Computed values

Calculations on trigonal In3Ni2Co (P-3m1) with AM05 yield an energy of formation of -0.1 eV per atom. Calculations on monoclinic Nb2W2C3 (C2/m) with PET-MAD-S 1.6 (machine-learned potential) yield a bulk modulus of 270 GPa. Calculations on rhombohedral Rh3Hf2Y2 (R-3m) with MS2 (remark: doubtful: it includes the strain energy of another functional's geometry) yield an energy of formation of -0.7 eV per atom. Calculations on trigonal AlMoTiC (P-3m1) with DFT (r2SCAN) yield an energy of formation of -0.5 eV per atom.